DFT results

1. Li7 Zn1 (Fm-3m, no. 225): HSE06 hybrid DFT density of states within about 0.2 eV of the Fermi energy 0.379 states/eV per atom
2. Mo2 Nb4 Ta3 (P-3m1, no. 164), pressure: 8 GPa: TM (remark: doubtful) density of states within about 0.2 eV of the Fermi energy 0.967 states/eV per atom
3. Nb3MoCo3Al (P-6m2): HSE06 hybrid DFT density of states within about 0.2 eV of the Fermi energy 0.535 states/eV per atom
4. Ga1 Mg2 Ru1 (P6_3/mmc, no. 194): WC density of states within about 0.2 eV of the Fermi energy 0.514 states/eV per atom
5. Y3Sc3C2 (C2): HSE06 hybrid DFT density of states within about 0.2 eV of the Fermi energy 0.864 states/eV per atom
6. Pd3 S3 Se1 Te2 (P3m1, no. 156), using the Pt3SeS3Te2 cell parameters: DFT-LDA density of states within about 0.2 eV of the Fermi energy 0.475 states/eV per atom
7. Ge2 Ta2 W1 (P4/mbm, no. 127): DFT-LDA density of states within about 0.2 eV of the Fermi energy 0.538 states/eV per atom
8. L12 PdCu3 (Pm-3m), -1% uniaxial strain along [001]: DFT (PBEsol) density of states within about 0.2 eV of the Fermi energy 0.382 states/eV per atom, mean carrier speed at the Fermi energy 6.914 10⁵ m/s, total energy per atom referenced to zero strain 0.410 meV per atom, σ_uniaxial (tensile > 0) -0.963 GPa
9. Mo1 Re1 Se6 Ti1 (Cm, no. 8), -3.6% (010) biaxial strain, out-of-plane dimension fixed: SCAN density of states within about 0.2 eV of the Fermi energy 0.238 states/eV per atom
10. Bi1 Ge1 Te2 Zr2 (P-4m2, no. 115): HSE06+D3(BJ) density of states within about 0.2 eV of the Fermi energy 0.251 states/eV per atom
11. Co1 Ge1 Ni1 (P6_3/mmc, no. 194): DFT (PBEsol) density of states within about 0.2 eV of the Fermi energy 0.807 states/eV per atom
12. AuNi2InSn4 (P-3m1), +1% biaxial strain in the (11-20) plane, other dimensions held: HSE06 hybrid DFT density of states within about 0.2 eV of the Fermi energy 0.367 states/eV per atom, total energy per atom referenced to zero strain 2.634 meV per atom, average in-plane stress (tensile positive) 1.944 GPa
13. Se6 Sn2 W1 (P-6m2, no. 187): DFT-LDA density of states within about 0.2 eV of the Fermi energy 0.300 states/eV per atom
14. Ta1 W3 (Immm, no. 71), +3% (100) biaxial strain, out-of-plane dimension fixed: WC density of states within about 0.2 eV of the Fermi energy 0.414 states/eV per atom, mean carrier speed at the Fermi energy 7.102 10⁵ m/s
15. hcp Pd: BLYP density of states within about 0.2 eV of the Fermi energy 2.649 states/eV per atom, mean carrier speed at the Fermi energy 2.201 10⁵ m/s
16. V2Ru (I4/mmm): r2SCAN meta-GGA density of states within about 0.2 eV of the Fermi energy 0.700 states/eV per atom, mean carrier speed at the Fermi energy 4.275 10⁵ m/s, VRH shear modulus G 112.3 GPa, Young's modulus (Voigt–Reuss–Hill average) 293.3 GPa, elastic constant C11 434.5 GPa, elastic constant C12 178.6 GPa
17. Sr2NiAuAl4 (Amm2): DFT-LDA density of states within about 0.2 eV of the Fermi energy 0.467 states/eV per atom
18. F1 Ni1 O2 (C222_1, no. 20): HSE06 hybrid DFT density of states within about 0.2 eV of the Fermi energy 0.363 states/eV per atom
19. Au3 Pd1 Sn6 (P3m1, no. 156), -2.4% (0001) biaxial strain, out-of-plane dimension fixed: r2SCAN meta-GGA (remark: doubtful: the average over energy may be far from the value at the Fermi level itself, and can even change the other way) density of states within about 0.2 eV of the Fermi energy 0.381 states/eV per atom
20. Zr3Ni2Cu (P4/mmm): DFT-LDA density of states within about 0.2 eV of the Fermi energy 1.236 states/eV per atom
21. Al1 Ba2 O4 (I4/mmm, no. 139), using the Ba2InO4 cell parameters: DFT-LDA density of states within about 0.2 eV of the Fermi energy 0.984 states/eV per atom
22. Fe1 Ge2 Lu1 Zr1 (C2/m, no. 12), using the ScZrFeGe2 cell parameters: r²SCAN+rVV10 density of states within about 0.2 eV of the Fermi energy 0.609 states/eV per atom
23. Nb2 Pd3 Pt1 (Pmm2, no. 25), (100) plane strained biaxially by +1.5%: DFT-LDA density of states within about 0.2 eV of the Fermi energy 0.623 states/eV per atom
24. Cr1 Pt1 Rh6 (P4/mmm, no. 123): MS-PBEl density of states within about 0.2 eV of the Fermi energy 1.077 states/eV per atom, spin polarisation near the Fermi level 13.09 %, max. atomic spin moment ms 2.342 μ_B
25. La2 Pt4 Si3 Ta1 (P-4m2, no. 115), using the Ca2TaPt4Si3 cell parameters: HSE06 hybrid DFT density of states within about 0.2 eV of the Fermi energy 0.512 states/eV per atom
26. C4 Mo1 Nb2 Zr1 (R-3m, no. 166): DFT (PBEsol) density of states within about 0.2 eV of the Fermi energy 0.358 states/eV per atom
27. Cu1 Li1 Mn4 Pt2 (C222, no. 21): r2SCAN meta-GGA density of states within about 0.2 eV of the Fermi energy 0.417 states/eV per atom, max. atomic spin moment ms 4.052 μ_B
28. Co1 Fe2 Pd1 (I4/mmm, no. 139), using the Fe2CoNi cell parameters: r2SCAN meta-GGA density of states within about 0.2 eV of the Fermi energy 0.694 states/eV per atom, mean carrier speed at the Fermi energy 4.066 10⁵ m/s, spin polarisation near the Fermi level -66.47 %, max. atomic spin moment ms 2.842 μ_B
29. Pt4 Ru5 (I4/mmm, no. 139), using the Ag4Ru5 cell parameters: r2SCAN meta-GGA (remark: doubtful: the k-mesh, or the interpolation on it, may be too coarse) density of states within about 0.2 eV of the Fermi energy 1.208 states/eV per atom
30. Ba2 Cd2 O1 Sb2 (I4/mmm, no. 139): N12 density of states within about 0.2 eV of the Fermi energy 0.250 states/eV per atom
31. Zr6Ge2N (P-31m), +1% biaxial strain in the (11-20) plane: r2SCAN meta-GGA density of states within about 0.2 eV of the Fermi energy 0.748 states/eV per atom, total energy per atom referenced to zero strain 1.673 meV per atom, average in-plane stress (tensile positive) 1.408 GPa
32. Cu2 Ga1 Te4 Zn1 (I-4, no. 82): TM density of states within about 0.2 eV of the Fermi energy 0.451 states/eV per atom